DFT results

DFT-r2SCAN gives NbCr2Mn3Ru6 (space group #12) (remark: doubtful: it includes the strain energy of another functional's geometry) an alloy formation enthalpy from the P4/mmm parent compounds NbMnRu2 and CrMnRu2 of 2.171 meV atom⁻¹.